Simulation summary

At the DFT (PBE) level, Br5Cl5Cs2Sn4 (Cm, #8) shows an average volume per atom of 36 Å^3/atom.

At the DFT (PBE) level, 2H-AgGaO2 shows a static dielectric constant κ of 11.

According to HSE06 hybrid DFT, Hg3SeTe2 (P3m1) (-3.6% uniaxial strain along [0001]) has a computed E_g of 0.2 eV.

At the PBE+D3(BJ) level, GaNaSSe (P3m1, #156) (using the AgGaSSe cell parameters) shows an average distance from each atom to its closest neighbor of 2.521 Å and a mean first-shell distance at the Na site of 2.639 Å.